Calculated properties

1. pristine (0001) facet of α-phase Al2O3, B atom (bonded to 3 F, and to O of the surface) of intact adsorbed BF3, coverage 0.73 per nm²: r2SCAN+rVV10 (remark: partly dissociated, with a bond stretched by over 18%) smallest bonded B–F distance 1.34 Å, maximum bond distance r_max(B–F) 1.63 Å, d(B–O_surf) 1.49 Å, height along the surface normal, measured from the adsorbate-free slab's topmost heavy atom 1.6 Å